an isolated slab with 12 metal-atom layers built from bulk P21/c ZrO2 in the (101) orientation (bare) was studied in r²SCAN+rVV10 (remark: this method missed its lab check), where its percent change in the distance between cation planes 1 and 2 with respect to the bulk (counting inward from each surface and averaging the two) equals -25.3 %, its percent change in the distance between cation planes 2 and 3 with respect to the bulk (counting inward from each surface and averaging the two) equals 16.1 %, its percent change in the distance between cation planes 3 and 4 with respect to the bulk (counting inward from each surface and averaging the two) equals -3.4 %, its percent change in the distance between cation planes 4 and 5 with respect to the bulk (counting inward from each surface and averaging the two) equals 1.7 %, its percent change in the distance between cation planes 5 and 6 with respect to the bulk (counting inward from each surface and averaging the two) equals -0.2 % and its percent change in the distance between cation planes 6 and 7 with respect to the bulk (counting inward from each surface and averaging the two) equals 0.7 %. an isolated slab with 6 metal-atom layers built from bulk P21/c Hf0.5Zr0.5O2 in the (001) orientation (Hf and Zr in alternate planes, with 2 × (O replaced by 2 F) on each face per 27 Å² cell) was studied in r²SCAN+rVV10 (remark: not checked against measurements), where its percent change in the distance between cation planes 1 and 2 with respect to the bulk (counting inward from each surface and averaging the two) equals 1.1 %, its percent change in the distance between cation planes 2 and 3 with respect to the bulk (counting inward from each surface and averaging the two) equals -0.2 % and its percent change in the distance between cation planes 3 and 4 with respect to the bulk (counting inward from each surface and averaging the two) equals -0.2 %. Within r²SCAN+rVV10, an unsupported 6-cation-layer (001) slab cleaved from ferroelectric o-HfO2 (Pca21) (polar axis c, with 1 × (O replaced by N on the positive face and O replaced by F on the negative face) per 26 Å² cell) (remark: not checked against measurements) is found to have a (d_1,2 − d_bulk)/d_bulk for cation planes numbered from the +P face of -11.5 %, a (d_2,3 − d_bulk)/d_bulk for cation planes numbered from the +P face of 0.9 %, a (d_3,4 − d_bulk)/d_bulk for cation planes numbered from the +P face of -1.0 %, a (d_4,5 − d_bulk)/d_bulk for cation planes numbered from the +P face of 0.4 % and a (d_5,6 − d_bulk)/d_bulk for cation planes numbered from the +P face of -1.1 %. Within r²SCAN+rVV10, a free-standing (100) film of 5 cation layers cut from body-centred tetragonal (P42/mnm) GaN (indexed on a 5.5 × 5.5 × 3.2 Å cell, bare) (remark: this method missed its lab check) is found to have a percent change in the distance between cation planes 1 and 2 with respect to the bulk (counting inward from each surface and averaging the two) of -4.3 % and a percent change in the distance between cation planes 2 and 3 with respect to the bulk (counting inward from each surface and averaging the two) of -1.1 %. free-standing wz-ZnO(11-20) (bulk space group P6_3mc, thickness of 3 cation layers) (bare) was studied in r²SCAN+rVV10 (remark: this method missed its lab check), where its percent change in the distance between cation planes 1 and 2 with respect to the bulk (counting inward from each surface and averaging the two) equals -11.4 %. a suspended 4-cation-layer-thick TiO2 membrane cut parallel to the (101) plane of anatase (I41/amd) (2×1 cell, with 2 × (O replaced by 2 F) on each face per 39 Å² cell) was studied in r²SCAN+rVV10 (remark: not checked against measurements), where its percent change in the distance between cation planes 1 and 2 with respect to the bulk (counting inward from each surface and averaging the two) equals 0.7 % and its percent change in the distance between cation planes 2 and 3 with respect to the bulk (counting inward from each surface and averaging the two) equals 0.4 %. a free-standing α-Ga2O3(0001) thin film (corundum, R-3c, 6 cation layers) (indexed on a 5.0 × 5.0 × 13.4 Å cell, with 1 H2O taken up on each face per 22 Å² cell) was studied in r²SCAN+rVV10 (remark: not checked against measurements), where its percent change in the distance between cation planes 1 and 2 with respect to the bulk (counting inward from each surface and averaging the two) equals -7.2 %, its percent change in the distance between cation planes 2 and 3 with respect to the bulk (counting inward from each surface and averaging the two) equals 2.2 % and its percent change in the distance between cation planes 3 and 4 with respect to the bulk (counting inward from each surface and averaging the two) equals -0.4 %.